DFT results

amorphous multicomponent oxide with In, Ga and Zn cations in a mole ratio of 1:1:4, O atom (bonded to 1 In and 3 Zn; 3.97 Å from the defect) at an O vacancy holding one H (charge +1; as H on metal; the missing O was bonded to 1 Ga and 3 Zn; nearest metals Ga at 1.7 Å, Zn at 1.9 Å, Zn at 2.5 Å, Zn at 2.6 Å and Zn at 3.2 Å) by HSE06 on r²SCAN geometries (remark: such values missed their lab check; a learned potential made the glass; includes a lasting rearrangement of the glass) -> nuclear quadrupole coupling constant C_Q of ¹⁷O 1.90 MHz
wurtzite AlN (#186), Na in an interstitial position, charge +1 by HSE06 -> distance from Na to each of its 4th through 6th closest Al neighbors 2.50 Å, bond-stretching force constant k between Na and its 4th through 6th closest Al atoms 4.3 eV/Å²
InGaZnO4 with an amorphous structure, O atom (bonded to 2 In and 1 Zn at 1.93 to 2.12 Å), defect-free, quenched sample 2 by LAK on r²SCAN geometries (remark: such values missed their lab check; a learned potential made the glass) -> nuclear quadrupole coupling constant C_Q of ¹⁷O 4.73 MHz
Si44N62H26 model of a-SiN:H with 20% hydrogen content, one CO molecule, at one cell's bottleneck, centred 1.66 Å from the nearest atom of the undisturbed glass, closest contact C to H 2.24 Å by transition-state theory on r²SCAN+rVV10 (remark: not checked against measurements; the glass is a bond-switching model; bonds of the glass change; for the intact gas, which may also react with the glass; the gas reacts beyond the saddle; uncertain by an order of magnitude or more; a real film may be far more permeable) -> log_10 of the 25 °C dilute-gas permeability through that cell, expressed in mol s⁻¹ m⁻¹ Pa⁻¹ -60.7, log_10 of the 200 °C dilute-gas permeability through that cell, expressed in mol s⁻¹ m⁻¹ Pa⁻¹ -44.2, log_10 of the 400 °C dilute-gas permeability through that cell, expressed in mol s⁻¹ m⁻¹ Pa⁻¹ -35.7
the reaction Ti(C2H5)Cl3* → TiCl3* + C2H5* on Al-terminated Al3Ti(110) by RPBE//rev-vdW-DF2 -> activation energy from the adsorbed reactant 0.54 eV
an extra Y atom in hydrogenated amorphous silicon carbonitride (SiCN:H) with 39% H, charge +1, mean over cells' lowest sites by r2SCAN (remark: the glass is a bond-switching model) -> QTAIM charge of Y 2.07 e, net magnetic moment (spin) 0 μ_B
Cu (#225), free-standing (100) slab, 1.07 nm thick,, 6 atomic layers, with 7.8 F atoms/nm² adsorbed in an ordered layer on the top face, 300 K, current along [011] by RPBE on rescaled r²SCAN geometries (remark: not checked against measurements) -> G_ball/W 7.92 G₀/nm, ballistic conductance per unit cross-sectional area 0.557 ×10¹⁵ S/m², ballistic G/A as a fraction of the bulk value 0.498, CRTA conductivity divided by the bulk value at identical τ 0.389, ballistic conductance normalized to the clean-film value in the same crystallographic direction 0.507
P-doped Σ9 (221)[1-10] symmetric tilt grain boundary in bcc Mo, 1.12 solute atoms per nm² by r2SCAN (remark: this method missed its lab check) -> solute segregation energy from its most stable site in bulk Mo to the most favourable segregation site (negative for exothermic segregation) -2.27 eV
sapphire (Al2O3), W in an interstitial position, charge +1, spin 1/2, about Ci symmetry, nucleus: Al with 6 O at 1.79 to 2.22 Å and 1 W at 2.28 Å, 2.28 Å from the atom with the most spin, mean of 2 alike by r²SCAN on HSE06 geometries -> ²⁷Al nuclear quadrupole coupling constant (NQCC) -12.4 MHz, integrated spin magnetization in the atom's Voronoi volume 0.006 electrons
rock salt AlN with Sc on 27.1% of the cation sites, stress-free, one quasi-random Al35Sc13N48 cell by r²SCAN+rVV10 (remark: this method missed its lab check) -> energy difference from the wurtzite phase, E − E_wurtzite 143.0 meV per formula unit
interstitial H2 molecule in 1:3:2 amorphous In-Ga-Zn oxide (ratio In:Ga:Zn), mean over sites beside voids, Fermi level at the conduction band minimum, against H2 gas by HSE06 (remark: a learned potential made the glass; not checked against measurements) -> ΔEf of undissociated H2 in the 0 charge state 0.23 eV
non-crystalline SiO2 with 4.1 surface OH groups per square nanometer, bis(cyclopentadienyl)dimethylhafnium adsorbed on a full inhibitor layer of trimethoxy(propyl)silane (bound by Si(nPr)(OMe)3 + H* → SiC5H13O2* + CH4O; 2.8 per nm²), 1.45 nm² cell by rev-vdW-DF2//r²SCAN+rVV10 (remark: not checked against measurements; one patch of a glass that a learned potential made; the slab has a lower form) -> E_ads of the molecule (negative = bound) -0.56 eV
a-SiBCN containing 8 at.% H (Si28B24N54C8H10 cell), reaction B-C + H2O → B-OH + H-C of one molecule with one B-C bond, at one 1.42 Å bond picked for a low transition state, with the attacked B bonded to 1 N and 1 C, and the leaving C to 1 B and 2 Si at angles of 117° and 125° to the bond by PBE0-D3(BJ) on r²SCAN+rVV10 geometries (remark: the glass is a bond-switching model; this glass's gap and easiest reactions may be those of defects; the molecule splits at another bond first; the attacked bond doesn't fully break) -> calculated Γ–Γ gap of the periodic cell in the product configuration 4.67 eV
amorphous In-Ga-Zn oxide (In:Ga:Zn = 1:4:1), Zn atom (bonded to 4 O; to 5 O without the defect; 3.74 Å from the defect) at interstitial H (charge -1; as a hydroxyl; nearest metals Ga at 2.4 Å, Ga at 2.4 Å, Ga at 2.5 Å, In at 2.7 Å and In at 2.9 Å) by r2SCAN (remark: not checked against measurements; a learned potential made the glass; metals trap two of the electrons, and in HSE06 such forms are almost never as stable as charge +1; includes a lasting rearrangement of the glass; without the cell's charged background, about 0.2 eV higher per unit of positive charge; with the core hole its sign may differ) -> initial-state contribution to the Zn 1s binding energy shift from the average over Zn atoms in the defect-free film 0.04 eV, initial-state Zn 1s core-level shift (CLS) from the same atom's binding energy in the pristine structure -0.04 eV
gas-phase reaction WCl3(NH2)3 → WCl3(NH2)2 + NH2 by CCSD(T)//PBE0-D3(BJ) (remark: not checked against measurements) -> bond dissociation enthalpy at 298 K 220.2 kJ mol⁻¹
isolated Rh adatom on a monolayer of Cu grown pseudomorphically on Rh(111) by transition-state theory on RPBE with PBEsol's prefactor (remark: not checked against measurements; the added element's arrangement is assumed; only a scale, as the barrier is under 3 kT) -> site-to-site jump frequency per path along the easiest direction at 100 °C 1.8e+11 s⁻¹, site-to-site jump frequency per path along the easiest direction at 250 °C 4e+11 s⁻¹, site-to-site jump frequency per path along the easiest direction at 400 °C 6.3e+11 s⁻¹